DFT results

[vdW-DF2] alpha-GeTe: elastic constant C33 = 18.5 GPa, elastic constant C44 = 10.1 GPa, elastic constant C66 = 20.2 GPa